DFT results

According to DFT (PBEsol), Cs2InH5 (P4/mmm, #123) (+2% uniaxial strain parallel to [110]) has a volume of 21.1 Å³/atom.
According to vdW-DF3-opt2, NbNiSi3 (Cmmm) has a volume of 14.4 Å³/atom.
At the DFT (PBEsol) level, PdV2AsTe (P21/m) shows a density of states within about 0.2 eV of the Fermi level of 0.791 states/eV per atom.
At the HSE06 hybrid DFT level, Mg2Hg6S5Se3 (P3m1) shows a computed smallest direct gap of 0.411 eV.
At the DFT-LDA level, K2N2Cl (C2/m, #12) (uniaxial [100] strain of +2.25%, laterally clamped) shows a density of states within about 0.2 eV of the Fermi level of 0.498 states/eV per atom, an energy relative to the unstrained cell of 1.724 meV/atom and a uniaxial stress, positive in tension of 1.099 GPa.
According to SevenNet-l3i5 (machine-learned potential), Zr2CdAl (P4/mmm, #123) has an energy of formation of -0.38 eV/atom.
At the DFT (PBEsol) level, SrMgAg2In2 (P-3m1) (+1% biaxial strain in the (0001) plane) (remark: doubtful) shows an energy relative to the unstrained cell of 1.973 meV/atom.
According to HSE06 hybrid DFT, K2Sn4SeS7 (P1) (+3% biaxial strain in the (010) plane, other dimensions held) has a computed band gap of 2.52 eV.
According to PET-MAD-S 1.6 (machine-learned potential), BaPb3 (R-3m, #166) (+0.75% uniaxial strain parallel to [0001]) has a volume of 34.4 Å³/atom.
At the DFT (PBEsol) level, FeRh4In5 (P4/mmm, #123) (remark: doubtful) shows a net moment of 0.21 μB/atom.
According to DFT (PBEsol), lead(II) pyrophosphate (C2/m, #12) has a mean electron mass of 0.65 m_e.
According to PET-MAD-S 1.6 (machine-learned potential), InGeTe2 (Fd-3m, #227) has a shear modulus (Hill average) of 23.99 GPa, a Young's modulus (Hill average) of 60.75 GPa, a highest zone-centre vibration of the computed cell of 141.7 cm⁻¹, an energy relative to the R-3m order of -0.062 meV/atom, a Poisson's ratio (Hill average) of 0.266 and a longitudinal speed of sound in a polycrystal of 3.414 km/s.
According to r2SCAN meta-GGA, W2Ru7Co3 (Pm, #6) has a density of states within about 0.4 eV of the Fermi level of 0.866 states/eV per atom, a spin polarisation near the Fermi level of -8.52 % and a largest spin moment on one atom of 1.575 μB.
According to OFR2, Al4Zr3C6 (R-3m, #166) (remark: doubtful: it includes the strain energy of another functional's geometry) has an energy of formation of -0.60 eV/atom.
At the DFT (PBEsol) level, Hf2S3 (C2/m, #12) shows an energy of formation of -1.66 eV/atom.
According to HSE06 hybrid DFT, Cd5Zn2Se7 (R3m, #160) (biaxially strained by +1% in the (0001) plane) has a strain normal to the (0001) plane of -0.771 %.
According to DFT (PBEsol), LaZrPd6 (P4/mmm) (+0.75% uniaxial strain along [100]) has a volume of 16.8 Å³/atom.
According to PET-MAD-S 1.6+D3(BJ) (machine-learned potential), TeI4 (I41/amd) (+2.25% uniaxial strain along [001]) has an energy relative to the unstrained cell of 1.025 meV/atom and a uniaxial stress, positive in tension of 0.335 GPa.
According to r2SCAN+D4, C5H10N2Te2 (C2/c, #15) (under 2 GPa) (remark: doubtful: the cell isn't fully relaxed) has a mean electron mass of 1.44 m_e.
According to PBEsol+SOC, Au4In (Imma, #74) has a density of states within about 0.2 eV of the Fermi level of 0.320 states/eV per atom.
At the r2SCAN meta-GGA level, Ta2Ir2Zn (P4/mbm, #127) shows an energy of formation of -0.42 eV/atom.
According to r2SCAN meta-GGA, Fe2Al3 (P-3m1) (on the lattice of Fe2Ga3) has a density of states within about 0.2 eV of the Fermi level of 0.411 states/eV per atom, a spin polarisation near the Fermi level of -42.88 % and a largest spin moment on one atom of 2.350 μB.
At the DFT (PBEsol) level, BaLuAgS3 (Cmcm, #63) (biaxially strained by +0.5% in the (001) plane) shows a volume of 22.9 Å³/atom.
According to OFR2, TaRuCoGa (F-43m, #216) (biaxially strained by -2% in the (111) plane) has a net moment of 0.25 μB/atom.
At the DFT (PBEsol) level, Ba4Bi2S (I4/mmm, #139) (under 1.5 GPa) (remark: doubtful: two programs disagree under PBEsol) shows a mean electron mass of 0.34 m_e.
According to r2SCAN meta-GGA, V8Co (I4/mmm, #139) has a computed band gap of 0.00 eV.
According to BEEF-vdW, SrAuSn2Ge (I4mm, #107) has a computed band gap of 0.00 eV.
According to DFT (PBEsol), AgAlO2 (Pna21) (+1% biaxial strain in the (001) plane, other dimensions held) has a median energy of the optical transitions of 7.107 eV, an energy relative to the unstrained cell of 1.602 meV/atom and a mean in-plane stress, positive in tension of 2.362 GPa.
At the HSE06 hybrid DFT level, BaSrHfS4 (Cmmm, #65) (biaxially strained by +0.5% in the (001) plane) shows a longest distance from S to its first shell of neighbours of 2.576 Å and a strain normal to the (001) plane of -0.419 %.
According to r2SCAN meta-GGA, Ge3SiC (Cm) has a density of states within about 0.2 eV of the Fermi level of 0.029 states/eV per atom.
At the DFT (PBEsol) level, SrZn2O3 (Immm, #71) shows a computed smallest direct gap of 1.866 eV.
At the r2SCAN meta-GGA level, SbAlO3 (Cm, #8) (lattice fixed to that of SbGaO3) shows a mean electron mass of 0.45 m_e.